| compound | system | method | result |
|---|---|---|---|
| cerium-doped HfO₂ in the polar Pca2_1 phase, Ce on 12.5% of cation sites | Hf₂₈Ce₄O₆₄ SQS supercell, one configuration, matched to the polar phase's (001) plane at 0% biaxial strain, own lowest-energy orientation | r2SCAN+rVV10 | effective coordination number of Ce 6.7; mean bond length of Ce 2.268 Å; effective coordination number of Hf 6.8; mean bond length of Hf 2.136 Å; effective coordination number of O 3.4; mean bond length of O 2.146 Å |
| antipolar o-Hf₀.₅Zr₀.₅O₂ (Pbca) with 6.25% of cation sites occupied by Si and 6.25% by Ce | relaxed lattice parameters and positions (zero stress), one Hf₁₄Zr₁₄Si₂Ce₂O₆₄ SQS, no configurational averaging | r2SCAN+rVV10 | effective coordination number of Ce 6.7; mean bond length of Ce 2.263 Å; effective coordination number of O 3.1; mean bond length of O 2.091 Å |